* Sc2S (No. 129): r²SCAN+D3(BJ) V/N 20 Å^3/atom
* Mg3Te2S (No. 9), biaxially strained by -1.5% in the (001) plane: DFT-r2SCAN ε_s 7
* Ti2TaWN4 (I4/mmm): MACE-MPA-0 (machine-learned potential) softest optical mode frequency at q = 0 (negative if unstable) -118.0 cm⁻¹
* Mg6Al2N (No. 225): DFT-HSE06 electronic DOS in a window of about ±0.2 eV centered on the Fermi energy 0.385 states/eV per atom
* Sc2RhNi (No. 123): DFT-HSE06 softest optical mode frequency at q = 0 (negative if unstable) 131.1 cm⁻¹
* Li4BaSb2 (No. 166): DFT-PBEsol compression modulus 31 GPa
* HgCd3S2Te2 (No. 156): MACE-MPA-0 (machine-learned potential) (remark: without LO-TO splitting) highest-frequency Γ mode without LO–TO splitting 246 cm⁻¹
* K3Zn2F7 (No. 139): DFT-PBEsol (remark: without LO-TO splitting) highest-frequency Γ mode without LO–TO splitting 426 cm⁻¹
* LaCo2Ge2 (No. 139), in the LaAu2Ge2 lattice: DFT-HSE06 magnetic moment 0.7 μB/atom
* La2SbTe (P4/mmm): DFT-PBEsol electronic DOS in a window of about ±0.2 eV centered on the Fermi energy 0.442 states/eV per atom, Fermi-surface average of v_F 6.097 10⁵ m/s, Hill shear modulus 31.09 GPa, Young's modulus (Voigt–Reuss–Hill average) 79.65 GPa, elastic tensor component C11 100.1 GPa, elastic tensor component C12 66.89 GPa
* LiBa2CuBi2 (No. 187): DFT-PBEsol elastic tensor component C44 26.55 GPa, Hill-averaged Poisson ratio 0.217, aggregate compressional wave velocity V_P 3.189 km s⁻¹, transverse acoustic velocity v_T in polycrystalline form 1.917 km s⁻¹, Θ_D (elastic) 201.6 K
* Mg2HgZnTe4 (P-4m2): PET-MAD-S 1.6 (machine-learned potential) enthalpy of formation -0.7 eV/atom
* Ti2Sn2Te3SSe4 (P1): DFT-r2SCAN V/N 33 Å^3/atom
* Cd2AgInS4 (No. 8): DFT-PBEsol V/N 24 Å^3/atom
* WRu3 (No. 65), in the WMo3 lattice: DFT-PBEsol electronic DOS in a window of about ±0.2 eV centered on the Fermi energy 1.856 states/eV per atom, Fermi-surface average of v_F 2.653 10⁵ m/s, free-carrier plasma energy averaged over all directions 5.883 eV, directionally averaged resistivity–mean free path product 5.550 10⁻¹⁶ Ω m²
* Rb2LiSb (No. 216): MVS theoretical E_g^dir 2.268 eV
* Ni6FeSb (No. 65): PBEsol+DMFT max. long-lived d moment (PM state) 2.586 μ_B, max. instantaneous d moment 2.788 μ_B
* PdSe2Br2Cl4 (No. 2), at 6 GPa: PET-OMAD-S+D3(BJ) (machine-learned potential) (remark: doubtful: the cells may differ in a second way, such as a distortion that only some of them made, so their differences needn't come from the stated change; without LO-TO splitting) highest-frequency Γ mode without LO–TO splitting 397 cm⁻¹
* Zn2Y2Cu2As3P (No. 8), biaxially strained by +1% in the (001) plane: DFT-r2SCAN strain energy per atom 1.521 meV/atom, ⟨σ_∥⟩ (tension positive) 1.280 GPa
* Sr2AuSb (No. 225): DFT-PBEsol V/N 29 Å^3/atom
* HfAu4Zn3 (No. 123): DFT-PBEsol V/N 16 Å^3/atom
* SnGe5N8 (No. 216), biaxially strained by -0.8% in the (001) plane: DFT-HSE06 theoretical E_g^dir 3.197 eV
* RbInSe (No. 63): BEEF-vdW V/N 37 Å^3/atom
* RhLiCu4 (No. 216): PET-MAD-S 1.6 (machine-learned potential) softest optical mode frequency at q = 0 (negative if unstable) 47.23 cm⁻¹